DFT results

At the PET-OMAD-S (machine-learned potential) level, InMg2NaSe2S2 (Fmm2, #42) shows an E_f of -1.05 eV/atom.

At the r2SCAN meta-GGA level, MgPbSeTe (R3m, #160) shows an E_f of -0.86 eV/atom.

At the GGA-PBEsol level, Cs3SeO4F (P-43m) shows an E_f of -1.74 eV/atom.

At the HSE06 hybrid DFT level, Sn2Cu2Ba (C2/m, #12) shows an E_f of -0.39 eV/atom.